When the tetragonal Ta₄Ir (110) surface (space group I4/m) (10.1 Å slab) is calculated with PET-OMAD-S (machine-learned potential), the surface energy γ is 3.2 J/m^2.
Experimentally, ZnTe (F-43m) has an ionisation energy of 5.79 eV. When the orthorhombic ZnTe (010) surface (space group Pmmn) (13.2 Å slab) is calculated with PBEsol+D3(BJ), the VBM depth below vacuum is 5.1 eV.
We ran BEEF-vdW on a nanosheet of tetragonal YBiO₂I₂ (space group P4mm) (3-layer slab) and found that its energy of cleavage is 0.2 J/m^2.
We ran DFT-LDA on the (110) surface of HgGeSe (space group Pmn21) (9.9 Å film) and found that its VBM depth below vacuum is 4.9 eV.
When Sb_Ge (site 6 of 7) in monoclinic Ge₇S₂Se₂Te₃ (space group Cm) (1-in-28 replacement) is calculated with HSE, the computed max. energy gap near E_F is 0.374 eV and the computed E_LUMO − E_HOMO is 0.000 eV.
We ran r2SCAN+D3(BJ) on the (10-10) surface of Ru5Rh (space group R32) (4.0 Å film) and found that its computed band gap E_g is 0.0 eV.
When Na_Pd in kotulskite (PdTe) (1-in-16 replacement) is calculated with optPBE-vdW (remark: doubtful: it includes the strain energy of another functional's geometry), the substitution energy is -0.3 eV.
We ran r²SCAN on orthorhombic MgCdZn₄O₆ (space group Cmmm) and found that its average volume per atom is 10 Å³/atom.
We ran HSE on Zr4CO (space group P2/m) and found that its mean density of states in a window of roughly ±0.4 eV centred on E_F is 0.553 states/eV per atom, its G_VRH is 73.98 GPa, its Hill-averaged Young's modulus is 190.6 GPa, its Poisson's ratio (Voigt–Reuss–Hill average) is 0.288, its isotropic aggregate V_P is 6.144 km s⁻¹ and its S-wave velocity of the polycrystalline material is 3.353 km s⁻¹.
When the tetragonal CdZn₄O₅ (100) surface (space group I4̄) (7.3 Å slab) is calculated with optPBE-vdW, the conduction band minimum below the vacuum level is 5.2 eV.
When orthorhombic Mn₃SnC (space group Cmcm) is calculated with SevenNet-l3i5 (machine-learned potential), the G_VRH is 60.79 GPa, the Hill-averaged Young's modulus is 161.9 GPa, the maximum zone-centre phonon frequency ω_max of the modelled cell is 650.0 1/cm, the Poisson's ratio (Voigt–Reuss–Hill average) is 0.332, the isotropic aggregate V_P is 5.534 km s⁻¹ and the S-wave velocity of the polycrystalline material is 2.775 km s⁻¹.
When the hexagonal Zr₆Al₂P (101̄0) surface (space group P6̄2m) (13.0 Å slab) is calculated with MS-B86bl, the mean density of states in a window of roughly ±0.2 eV centred on E_F is 0.959 states/eV per atom.